{"compound": "Mn7F16 (manganese fluoride)", "space_group": "C2/m, no. 12", "method": "r²SCAN+U", "modulus of elasticity in shear [GPa]": 27, "modulus of elasticity in tension [GPa]": 72}
{"compound": "Li2ZrTeO6", "space_group": "R3, no. 146", "method": "PBE0", "calculated bandgap energy [eV]": 5.75, "lab value": "band gap = 4.06 eV"}
{"compound": "Cu2BeSnTe4 (copper beryllium tin telluride)", "space_group": "I-4, no. 82", "system": "temperature: 300, mass of: Be, mass: 65.4", "method": "Boltzmann equation in r²SCAN, with Be's mass set to 65.4", "average lattice thermal conductivity at 300 K (BTE, r2SCAN) with the atomic mass of one element changed [W/mK]": 8.45, "phonon thermal conductivity κph in the highest-κ direction at 300 K, from the Boltzmann equation with r2SCAN and a modified mass for one element [W/mK]": 8.87, "lattice thermal conductivity along the least conductive direction at 300 K (BTE, r2SCAN, one element's atomic mass modified) [W/mK]": 7.63, "κL,max/κL,min at 300 K (r²SCAN, BTE, mass of one element modified)": 1.16, "r2SCAN BTE isotope-pure κph at T = 300 K, averaged over directions, with one element assigned a different mass [W/mK]": 8.62, "mean fractional linewidth ⟨Γ/ω⟩ at T = 300 K from the phonon BTE (r2SCAN, one element assigned a different mass) [%]": 1.04}
{"compound": "Ca2Tb3Te6 (calcium terbium telluride)", "space_group": "C2/m, no. 12", "method": "r2SCAN", "ρph(300 K) along the best-conducting direction (r2SCAN) [μΩ cm]": 35.94}
{"compound": "Zr4Co7Ge6 (zirconium cobalt germanide)", "space_group": "Im-3m, no. 229", "method": "r2SCAN", "largest atom-resolved magnetic moment [μB]": 1.16, "magnetic polarization J [T]": 0.05, "spin polarization ratio at the Fermi energy (absolute value) [%]": 94, "ferromagnetic stabilization energy relative to the lowest competing magnetic order [meV per magnetic atom]": -18}
{"compound": "ZnTiNb2O8", "space_group": "P2", "method": "DD-RSH-CAM with spin-orbit coupling", "calculated excess of the smallest direct bandgap over the fundamental bandgap at the DD-RSH-CAM level [eV]": 0.03}
{"compound": "Ba3NbO6 (barium niobium oxide)", "space_group": "P1, no. 1", "method": "r2SCAN", "modulus of elasticity in shear [GPa]": 29, "modulus of elasticity in tension [GPa]": 78}
{"compound": "idealized high-cristobalite gallium phosphate", "method": "PBEsol", "formation energy per atom [eV per atom]": -2.10, "lab value": "GaPO4 (trigonal, P3121): formation enthalpy = -1413 kJ/mol"}
{"compound": "ZrAsTe", "space_group": "Immm", "system": "(011) surface", "method": "r²SCAN+D4", "surface energy per unit area [J/m²]": 0.47}
{"compound": "alpha-calcium pentafluoroaluminate", "method": "HSE06", "calculated bandgap energy [eV]": 9.63}
{"compound": "YRu3B2 (yttrium ruthenium boride)", "space_group": "P6/mmm, no. 191", "method": "PBEsol", "modulus of elasticity in shear [GPa]": 116, "modulus of elasticity in tension [GPa]": 300}
{"compound": "Gd3Sc5O12", "space_group": "Ia-3d", "method": "r2SCAN", "modulus of elasticity in shear [GPa]": 65, "modulus of elasticity in tension [GPa]": 171}
{"compound": "TbS (terbium monosulfide)", "space_group": "Pm-3m, no. 221", "method": "r2SCAN", "remark": "4f moments left out", "net spin moment [μB/atom]": 0.28}
{"compound": "ZrTaO4", "space_group": "P21/c", "method": "HSE06", "formation energy per atom [eV per atom]": -3.05}
{"compound": "ZnAlAsS", "space_group": "R3m, no. 160", "method": "Boltzmann equation in r²SCAN+rVV10", "fraction of the phonon thermal conductivity carried by interband tunneling at 300 K (r2SCAN BTE) [%]": 0.51, "anisotropy factor κ_lat(max)/κ_lat(min) at T = 300 K from the BTE with the r2SCAN meta-GGA": 1.05, "κ_lat along the lowest-conductivity axis (T = 300 K, BTE, r²SCAN) [W/mK]": 19.00, "mean ratio of phonon line width to phonon frequency at 300 K (DFT-BTE, r2SCAN) [%]": 0.98, "direction-averaged lattice contribution to the thermal conductivity at 300 K from Boltzmann transport theory at the r2SCAN level [W/mK]": 19.63}
{"compound": "Sr3Ge2O7", "space_group": "I4/mmm, no. 139", "method": "Boltzmann equation in r²SCAN", "fraction of the phonon thermal conductivity carried by interband tunneling at 300 K (r2SCAN BTE) [%]": 7.00, "anisotropy factor κ_lat(max)/κ_lat(min) at T = 300 K from the BTE with the r2SCAN meta-GGA": 1.75, "κ_lat along the lowest-conductivity axis (T = 300 K, BTE, r²SCAN) [W/mK]": 5.18, "mean ratio of phonon line width to phonon frequency at 300 K (DFT-BTE, r2SCAN) [%]": 2.50, "lattice thermal conductivity (κxx + κyy + κzz)/3 at 300 K in r2SCAN [W/mK]": 7.78}